1. SiOₓ glass (x = 1.75, simulated as Si40O70), reaction Si-Si + NH3 → Si-NH2 + H-Si of one molecule with one Si-Si bond, at one 2.37 Å bond picked for a low transition state, with the attacked Si bonded to 3 O and 1 Si, and the leaving Si to 3 O and 1 Si at angles of 107°, 110° and 112° to the bond, in the product: r²SCAN+rVV10 (remark: the glass is a bond-switching model) distance from the attacked Si to the leaving Si 3.64 Å, distance from the attacked Si to the molecule's N 1.71 Å, distance from the molecule's N to the transferred H 2.50 Å, distance from the leaving Si to the transferred H 1.44 Å